Computed values

| Compound | Symmetry | Theory | Mean atomic volume [Å^3/atom] |
|---|---|---|---|
| Ti2CdBaO6 | Pmc21, No. 26 | r2SCAN | 12 |
| ThAsS | P4/nmm, No. 129 | LDA | 21 |